First-principles data

Rb$_{2}$BaCd$_{2}$Se$_{2}$S$_{2}$ [Cm] / AK13 / electron effective mass: 0.70 m₀
InAl$_{3}$P$_{2}$As$_{2}$ [P3m1], $\mathrm{Se_{P}}$ center (next to 1 Al and 3 In), 1 in 18 / HSE06 (remark: doubtful: it includes the strain energy of another functional's geometry) / substitutional energy: 0.70 eV
MnGa$_{2}$S$_{4}$ [I$\bar{4}$], $\mathrm{Sn_{Ga}}$ center (site 1 of 2), 1 in 10 / r²SCAN / substitutional energy: 1.86 eV
ScZrRu2 [Fm-3m], neutral Ru vacancy, 32-atom cell, from the pure elements / PBEsol / energy of formation: 1.88 eV
Y2VPO8 [I-4m2], F substituting for O (next to 1 P), 1 in 24 / HSE06 / substitutional energy: 0.64 eV
ZnYInGeN4 [C2] / PET-MAD-S 1.6 (machine-learned potential) / atomic volume: 14.0 Å^3/atom
Pd$_{3}$AuIn (100) [Cmcm], 6.9 Å film / PBEsol / E$_{surf}$: 1.34 J m-2
Sr$_{3}$Y$_{2}$Pt$_{4}$ [C2/m] / optB86b-vdW / calculated band gap: 0.00 eV
Ruddlesden-Popper Sr2TiO4 [I4/mmm], (100) surface, 5.8 Å film / HISS / VBM depth below vacuum: 5.14 eV
FrTl2Cl3 [I4/mmm], (100) surface, 7.0 Å film / HSE06 / VBM depth below vacuum: 5.94 eV
MgIrZn (110) [I4mm], 4.4 Å film / r2SCAN+SOC / E$_{vac}$ − E$_{F}$: 4.10 eV
YAuO2 [R-3m], (11-20) surface, 12.4 Å film / SG4 / EA: 1.75 eV
AgCuSb (001) [P4/nmm], 12.6 Å film / HSE06 / calculated band gap: 0.00 eV
KRuTeO$_{6}$ [P312] / HSE06 (remark: not the ground state) / E$_{form}$: -1.15 eV/atom
Ba$_{2}$HgAsSb [P2$_{1}$/m] / HSE06 / calculated band gap: 0.73 eV
BiS$_{2}$ [C2/m] / r2SCAN+D3(BJ) (remark: doubtful) / direction-averaged hole mass m$_{h}$ (harmonic mean): 0.323 m₀
Sn$_{6}$AsTe$_{3}$S$_{2}$ [C2/m] / vdW-DF-cx / near-Fermi-level density of states (DOS, window half-width ≈ 0.4 eV): 0.332 states/eV per atom
InAuAs$_{2}$ [C2/m] / PBEsol / a: 11.54 Å / b lattice parameter: 3.676 Å / lattice parameter c: 4.259 Å
FeNi$_{2}$W [P4/mmm], $\mathrm{Mn_{Fe}}$ center, 12.5% Mn / vdW-DF2 / near-Fermi-level density of states (DOS, window half-width ≈ 0.4 eV): 0.768 states/eV per atom
BaPtGa [P4/nmm], (100) surface, 6.9 Å film / HSE06 / E$_{vac}$ − E$_{F}$: 2.81 eV
Hf3V [Fm-3m] / PBEsol (remark: doubtful: the cell and its end members may not have kept one structure) / enthalpy of mixing ΔH$_{mix}$ with respect to pure Im$\bar{3}$m vanadium and Im$\bar{3}$m hafnium: 107.0 meV per atom
Cu$_{2}$CdSiS$_{2}$Se$_{2}$ (110) [Fmm2], 5.5 Å film / r²SCAN / calculated min. direct gap: 1.354 eV
Rh$_{2}$Al$_{2}$Ge [P$\bar{3}$m1] / HISS / near-Fermi-level density of states (DOS, window half-width ≈ 0.4 eV): 0.306 states/eV per atom
Hf2TaNbGe2 [Immm], Ti substituting for Hf, 1 in 10 / HSE06 / near-Fermi-level density of states (DOS, window half-width ≈ 0.4 eV): 0.357 states/eV per atom
Pt$_{4}$S$_{2}$Se$_{5}$Te [P3m1], $\mathrm{v_{Pt}}^{0}$ center (site 3 of 4), 36-atom cell / r2SCAN+D3(BJ) / mean radial shift ⟨Δr⟩ of the defect's first neighbours (negative if inward): 0.130 Å / maximum atomic displacement in the host lattice: 0.245 Å
Cd$_{2}$HgSSe$_{2}$ [Cmc2$_{1}$] / HSE06 / atomic volume: 27.9 Å^3/atom
NiCu$_{2}$Al$_{4}$ [I4/mmm], $\mathrm{v_{Cu}}^{0}$ center, 28-atom cell, from the pure elements / optB88-vdW (remark: doubtful: it includes the strain energy of another functional's geometry) / energy of formation: 0.09 eV
In$_{4}$GaAl$_{3}$N$_{8}$ [Cm], $\mathrm{Ga_{Al}}^{0}$ center (site 1 of 3), 32-atom cell, from the pure elements / rVV10 (remark: doubtful: it includes the strain energy of another functional's geometry) / energy of formation: 2.07 eV
epsilon-Ni$_{3}$N / r2SCAN+rVV10 / calculated band gap: 0.00 eV
Cu2GeS3 [Imm2], (100) surface, 5.6 Å film / N12 (remark: doubtful: it includes the strain energy of another functional's geometry) / E$_{surf}$: 0.30 J m-2
Na$_{4}$GaI$_{5}$ (100) [C2/m], 13.1 Å film / N12 (remark: doubtful: it includes the strain energy of another functional's geometry) / E$_{surf}$: 0.21 J m-2
Nb$_{3}$Ru$_{4}$In [R$\bar{3}$m], $\mathrm{Sc_{Nb}}$ center (8-fold site), 1 in 12 / MS1 / near-Fermi-level density of states (DOS, window half-width ≈ 0.4 eV): 0.891 states/eV per atom